DFT (r2SCAN) gives the $\mathrm{He_{i}}$ defect in C2 Ca1 Zr6 (#164) a He binding energy (one added atom) of -1.32 eV and a change in cell volume induced by one extra helium atom of 3.9 Å3.
Experimentally, BaAl2Si2O8 (celsian, C2/c) has a Young's modulus of 100 GPa (ceramic). DFT (r2SCAN) gives BaAl2Si2O8 (P-3) a shear modulus G of 38 GPa and an E of 100 GPa.